We ran DFT (r2SCAN) on Sr3Hf3HO8 (space group I4/mcm) (middle pair) and found that its shortest distance between the two H atoms is 4.097 Å.